Crystal, Space group, Case, observed, Theory, Remark, Surface formation energy [J/m2]
MoIr3, P63/mmc, "(0001) surface, 8.7 Å film", -, r2SCAN, -, 2.74
Ni1 Ru4 Si5, "C2/m, monoclinic", "(100) face, film 5.9 angstroms in thickness", -, r2SCAN, -, 1.66
barium fluosilicate, "Fm-3m, cubic", "(110) face, film 12.1 angstroms in thickness", -, HISS+SOC, doubtful: it includes the strain energy of another functional's geometry, 0.51
bcc elemental chromium, -, "(311) face, film 6.4 angstroms in thickness", "Cr (bcc, Im-3m): mean surface energy = 2.2 J/m²", r2SCAN, -, 3.98
In1 Pd2, "Pnma, orthorhombic", "(100) face, film 8.4 angstroms in thickness", -, r2SCAN, -, 1.26
ordered Cd0.75Hg0.25S0.75Se0.25, "Cm, monoclinic", "(010) face, film 10.4 angstroms in thickness", -, LDA, doubtful: it includes the strain energy of another functional's geometry, 0.46
Ag5 Au1 Zn6, "Cmmm, orthorhombic", "(010) face, film 6.6 angstroms in thickness", -, r2SCAN, -, 0.99
Tl2SeCl2Br4, I4/m, "(101) surface, 5.8 Å film", -, r2SCAN, doubtful: it includes the strain energy of another functional's geometry, 0.06
YScIn2N4, P4mm, "(110) surface, 9.4 Å film", -, PET-MAD-S 1.6+D3(BJ) (machine-learned potential), -, 1.25
USiS, P4/nmm, "(100) surface, 3.7 Å film", -, LDA, doubtful: it includes the strain energy of another functional's geometry, 1.57
Ni1 Sb1 Te1, "P213, cubic", "(001) face, film 9.4 angstroms in thickness", -, r2SCAN, -, 0.43
Al5 Ta1 Ti4, "P4/mmm, tetragonal", "(101) face, film 8.3 angstroms in thickness", -, EAM (force field), -, 1.22
Mn2TiSe4, Cm, "(010) surface, 7.0 Å film", -, PET-OMat-S (machine-learned potential), -, 0.35
Co1 Ir1 Sc2, "Fm-3m, cubic", "(110) face, film 6.7 angstroms in thickness", -, PBEsol, -, 2.02
IrPt2, P-3m1, "(10-10) surface, 16.7 Å film", -, PET-OMAD-S (machine-learned potential), -, 2.14
C4 Ta2 Ti1 W1, "I-4m2, tetragonal", "(100) face, film 8.8 angstroms in thickness", -, PET-MAD-S 1.6 (machine-learned potential), -, 1.31
scandium sesquiselenide, "P21/m, monoclinic", "(010) face, film 7.6 angstroms in thickness", -, HSE06, -, 0.62
Ba1 F6 V1, "R-3m, rhombohedral", "(11-20) face, film 7.4 angstroms in thickness", -, HSE06, -, 0.17
C3 Nb2 Ta1, "P4/nmm, tetragonal", "(100) face, film 9.4 angstroms in thickness", -, SG4, doubtful: it includes the strain energy of another functional's geometry, 3.48
ScAlN2, P4/nmm, "(110) surface, 10.8 Å film", -, PBEsol, -, 1.11
C1 Cr2 La2 Si2, "I4/mmm, tetragonal", "(100) face, film 4.0 angstroms in thickness", -, r2SCAN, -, 1.17
Ge2 Ir1, "Fm-3m, cubic", "(110) face, film 12.5 angstroms in thickness", -, HSE06, doubtful: it includes the strain energy of another functional's geometry, 1.14
As1 Ba1 Cd1 F1, "P4/nmm, tetragonal", "(100) face, film 8.8 angstroms in thickness", -, PBEsol, -, 0.66
In1 Po1 Rb1, "Cmcm, orthorhombic", "(001) face, film 8.3 angstroms in thickness", -, LDA, -, 0.39
ordered PbS0.25Se0.25Te0.5, "Cm, monoclinic", "(010) face, film 11.0 angstroms in thickness", -, PBEsol, -, 0.41
Ni1 Si1 W1, "Pnma, orthorhombic", "(001) face, film 10.4 angstroms in thickness", -, r2SCAN+rVV10, doubtful: it includes the strain energy of another functional's geometry, 3.10
Au1 In4 Rh1, "P4/mmm, tetragonal", "(101) face, film 14.8 angstroms in thickness", -, PBEsol, -, 0.84
Ba1 Pd2 Sb2, "P4/nmm, tetragonal", "(100) face, film 7.1 angstroms in thickness", -, r2SCAN, -, 0.72
vacancy-ordered double perovskite rubidium hexabromopalladate(IV), "Fm-3m, cubic", "(110) face, film 14.6 angstroms in thickness", -, PBEsol, -, 0.11
ordered SnSi1.5Ge1.5C, "I-4m2, tetragonal", "(100) face, film 3.7 angstroms in thickness", -, PBEsol, "doubtful: the cells may differ in a second way, such as a distortion that only some of them made, so their differences needn't come from the stated change", 0.81
Al1 Au2, "Cmc21, orthorhombic", "(010) face, film 8.8 angstroms in thickness", -, HSE06, doubtful: it includes the strain energy of another functional's geometry, 1.18
Ga4 Sc1 Ti2, "I4/mmm, tetragonal", "(101) face, film 12.5 angstroms in thickness", -, LDA, doubtful: it includes the strain energy of another functional's geometry, 1.69